According to DFT (r2SCAN), a Zn atom (bonded to 4 O; 3.34 Å from the defect) at an O vacancy (charge 0; the missing O was bonded to 2 In and 2 Zn; nearest metals In at 1.5 Å, Zn at 2.3 Å, In at 2.3 Å, Zn at 3.3 Å and Ga at 3.4 Å) in low-density a-InGaZnO$_4$ (ρ = 5.24 g/cm³) (remark: such values missed their lab check; a learned potential made the glass; the sign means little, as η is near 1) has a QCC C_Q for Zn-67 of -28.9 MHz and an EFG asymmetry parameter η of 0.94.